Q³ α-cristobalite SiO₂(101) surface (4.9 SiOH nm⁻²), band of the bend of OH bonded to Si (the higher in wavenumber of 2 such; one mode per cell) at the reacting site after the step O-H* + Hf(MeCp)2Me(OMe) → O-Hf(MeCp)Me(OMe)* + MeCpH, simulation cell of 1.6 nm² by r2SCAN+rVV10 (remark: such values missed their lab check in r2SCAN+rVV10; the product may have lower forms) => ν̃_harm 1076 cm^-1, ω_harm (D in place of H) 797 cm^-1